At the DFT-r2SCAN level, Co(OH)F [Pmn21] shows a net magnetic moment μ of 0.00 Bohr magnetons per atom.

At the DFT-r2SCAN level, Cs2O2 [Immm, No. 71] shows a net magnetic moment μ of 0.00 Bohr magnetons per atom.

At the DFT-r2SCAN level, LiFeF4 [P-1, No. 2] shows a net magnetic moment μ of 0.28 Bohr magnetons per atom.

At the r²SCAN+rVV10 level, Rb2Zn(SeO3)2 [R-3m, No. 166] shows a net magnetic moment μ of 0.00 Bohr magnetons per atom.